Calculated properties

compound  space group  case  theory  remark  result
Ca2Cu3Ga  P63/mmc  neutral Ca vacancy, 36-atom cell  r2SCAN+SOC  -  density of states within about 0.4 eV of the Fermi energy 0.440 states/eV per atom
In3Ga4P6As  Imm2  selenium atom occupying a phosphorus lattice site (SeP) (site 3 of 6), 1 of 12 replaced  LDA  -  calculated widest band gap in the vicinity of the Fermi level 0.288 eV; calculated HOMO-LUMO gap 0.000 eV
Ti4Ru  R-3m  -  r2SCAN+SOC  -  calculated energy gap 0.00 eV
SrCaCu2P2  P-3m1  (11-20) surface plane, 8.0 Å thick layer  r2SCAN  -  calculated direct gap E_g,dir 0.946 eV
Zr2TiAu  P4/mmm  (110) surface plane, 6.6 Å thick layer  r2SCAN+SOC  -  density of states within about 0.2 eV of the Fermi energy 1.161 states/eV per atom
Zr4ZnIn  C2/m  (100) surface plane, 14.6 Å thick layer  HISS  doubtful: it includes the strain energy of another functional's geometry  γ_surf 2.38 J/m2
Y2CoSi2  C2/m  -  HSE06  -  density of states within about 0.2 eV of the Fermi energy 0.395 states/eV per atom; spin polarisation of the electronic states near the Fermi level 27.88 %; largest atomic spin magnetic moment 1.513 Bohr magnetons
Zr2FePtSb2  I-42d  ruthenium atom occupying an iron lattice site (RuFe), 1 of 4 replaced  r2SCAN+rVV10  -  ΔE_sub -1.09 eV
Ruddlesden-Popper strontium orthotitanate  -  (100) surface plane, 3.9 Å thick layer  r2SCAN  -  γ_surf 0.95 J/m2
Zn2In4Se5S3  Pm  -  rev-vdW-DF2  -  formation energy -0.56 eV per atom
Cd5Zn5S8Se2  Cm  neutral Se vacancy (site 1 of 2), 40-atom cell  r2SCAN  -  average nearest-neighbor outward relaxation at the defect site -0.315 angstrom; largest displacement magnitude among host-lattice atoms 0.699 angstrom
AgSn2Bi  Cmcm  (001) surface plane, 12.8 Å thick layer  LDA  doubtful  density of states within about 0.2 eV of the Fermi energy 0.558 states/eV per atom